Calculated properties

[LAK on r2SCAN geometries] amorphous In-Ga-Zn oxide (In:Ga:Zn = 3:2:1), In atom (bonded to 6 O; 3.65 Å from the defect) at interstitial H (charge -1; as a hydroxyl; nearest metals Ga at 2.4 Å, In at 2.8 Å, Zn at 2.9 Å, Zn at 3.0 Å and Ga at 3.6 Å) (remark: such values missed their lab check, which had only other elements; a learned potential made the glass; it may ionize in a larger cell; metals trap two of the electrons, and in HSE06 such forms are almost never as stable as charge +1; includes a lasting rearrangement of the glass): quadrupole coupling C_Q of ¹¹⁵In = -134 MHz
[optB88-vdW//rev-vdW-DF2] the reaction Ru(CO)5* → Ru(CO)4* + CO* on Al-terminated RuAl(100) precovered with 16.1 H per nm², 1.61 nm² cell (remark: the same calculation in rev-vdW-DF2 missed its lab check on clean surfaces' barriers): activation barrier from the adsorbed reactant = 0.44 eV, energy of the transition state less that on the clean surface, both relative to the gas = -0.07 eV